DFT results

Sc on Zr's site next to a vacancy of O in monoclinic ZrO2 in P21/c (charge 0, spin 1/2, on the O site with 3 Zr at a mean 2.09 Å, about C1 symmetry, nucleus: Sc with 6 O at 2.06 to 2.22 Å, part of the defect, 4.16 Å from the atom with the most spin) was studied in r²SCAN on HSE06 geometries (remark: transition-metal guests' couplings missed their lab check), where its Fermi contact hyperfine coupling of ⁴⁵Sc equals 40.7 MHz and its anisotropic hyperfine constant b of ⁴⁵Sc (A∥ = a + 2b) equals 7.03 MHz.